Simulation summary

Crystal & Case & Method & Average B–N bond length over 4 bonds to the defect B [Å] \\
\hline
wurtzite GaN & complex formed by B on the Ga site and Fe on the Ga site, C1-symmetric defect with net charge 0 & RPBE at r2SCAN's lattice & 1.651 \\